BaCaIrAgN (Imma)
functional: LAK
remark: doubtful: it includes the strain energy of another functional's geometry
enthalpy of mixing ΔH_mix from the P4/mmm end members Ba2IrAgN and Ca2IrAgN: 72.57 meV/atom

BaCa3Ir2Ag2N2 (Fmmm)
functional: LAK
remark: doubtful: it includes the strain energy of another functional's geometry
enthalpy of mixing ΔH_mix from the P4/mmm end members Ba2IrAgN and Ca2IrAgN: 58.12 meV/atom